Formula & Symmetry & Case & Theory & Result \\
\hline
monoclinic GeSiON$_2$ & P2$_1$, No. 4 & temperature: 300 K & r²SCAN & 3rd-order/2nd-order force ratio in percent for thermal displacements with classical statistics 12; four-phonon scattering as a percentage of all scattering of heat-carrying phonons 5; off-diagonal contribution to lattice thermal conductivity in percent 0.00 \\
monoclinic In$_2$BiSbTe$_4$ & P2/m, No. 10 & temperature: 300 K & r2SCAN+rVV10 & 3rd-order/2nd-order force ratio in percent for thermal displacements with classical statistics 26; four-phonon scattering as a percentage of all scattering of heat-carrying phonons 15; off-diagonal contribution to lattice thermal conductivity in percent 15 \\
orthorhombic AlInSeS$_2$ & Cmc2$_1$, No. 36 & temperature: 300 K & r2SCAN+rVV10 & 3rd-order/2nd-order force ratio in percent for thermal displacements with classical statistics 18; four-phonon scattering as a percentage of all scattering of heat-carrying phonons 6; off-diagonal contribution to lattice thermal conductivity in percent 2 \\
cubic Sr$_4$P$_2$Se & Fd$\bar{3}$m, No. 227 & temperature: 600 K & r2SCAN+rVV10 & 3rd-order/2nd-order force ratio in percent for thermal displacements with classical statistics 29; four-phonon scattering as a percentage of all scattering of heat-carrying phonons 10; off-diagonal contribution to lattice thermal conductivity in percent 13 \\
monoclinic Zn$_3$SeS$_2$ & Cc, No. 9 & temperature: 600 K & r²SCAN & 3rd-order/2nd-order force ratio in percent for thermal displacements with classical statistics 29; four-phonon scattering as a percentage of all scattering of heat-carrying phonons 24 \\
CaAl2Ge2O8 & P-3 & at 300 K & r²SCAN & 3rd-order/2nd-order force ratio in percent for thermal displacements with classical statistics 15; four-phonon scattering as a percentage of all scattering of heat-carrying phonons 17; off-diagonal contribution to lattice thermal conductivity in percent 5 \\
cesium dysprosium zinc selenide CsDyZnSe₃ & Cmcm, orthorhombic & for T = 300 K & r2SCAN+rVV10 & 3rd-order/2nd-order force ratio in percent for thermal displacements with classical statistics 21; four-phonon scattering as a percentage of all scattering of heat-carrying phonons 13; off-diagonal contribution to lattice thermal conductivity in percent 5 \\
tetragonal CaBa$_2$Si$_4$B$_2$O$_{14}$ & I$\bar{4}$2m, No. 121 & temperature: 600 K & r²SCAN & 3rd-order/2nd-order force ratio in percent for thermal displacements with classical statistics 18; four-phonon scattering as a percentage of all scattering of heat-carrying phonons 20; off-diagonal contribution to lattice thermal conductivity in percent 60 \\